Computed values

Task: estimate the r²SCAN with HSE06 band edges result for Pd vacancy in Ta2Pd3Se8 (Pbam) (site 2a at 0 0 0, in the growth that favours it most).
Answer: formation energy with Fermi level in mid gap 1.23 eV

Q: What does r2SCAN give for CaZn₃C₄O₁₂ (011̄2) (R32) (top layer O, then O, ZnC, O and O, from the bulk band edges)?
A: The electron affinity is 2.27 eV.